- SiH2I adsorbed on the CO-precovered Si-terminated CoSi2(111) surface (3.6 CO/nm²), surface cell area 1.12 nm²: rev-vdW-DF2 shortest bond from adsorbate Si to surface Co 2.28 Å, shortest bond from adsorbate Si to surface Si 2.70 Å, shortest bond from adsorbate I to surface Si 2.99 Å, Si-H bond length within the adsorbate 1.50 Å, Si-I bond length within the adsorbate 2.61 Å
- Si3H8* on Co/Si-terminated CoSi(100) precovered with 3.4 CH2CHCH2/nm², surface cell area 1.17 nm²: rev-vdW-DF2 (remark: the layer rearranges into a higher form than its reference, and a lower one may exist; it may split as it lands) shortest bond from adsorbate Si to surface Co 2.31 Å, shortest bond from adsorbate Si to surface Si 2.60 Å, shortest bond from adsorbate H to surface Co 1.52 Å, longest Si-H bond length within the adsorbate 1.80 Å, longest Si-Si bond length within the adsorbate 2.49 Å